Simulation summary

Si-N bond breaking in silicon oxynitride (modeled by the cluster Si(OSiH3)2(NH2)-NHSiH3) by H2O with assistance from H3PO4 in aqueous solution, 3 further explicit waters, etchant at 1 mol/L, associative path
functional: PBE0-D3(BJ)/SMD//B3LYP-D4
remark: this method missed its lab check; the change with temperature is unreliable; probably overstates the barrier, as another protonated group would leave first; ωB97M-V's Si-N barriers are far below those from measured etch rates
log10 of the reaction rate per bond in 1/s from the Eyring equation at 80 °C with 1 M etchant: 7.4
log10 of the reaction rate per bond in 1/s from the Eyring equation at 160 °C with 1 M etchant: 7.5